With PET-OMat-S (machine-learned potential), we obtain for Sc₅Ag₄Cd (P4/mmm) (remark: without LO-TO splitting) an ω_max(Γ) of 200 cm⁻¹.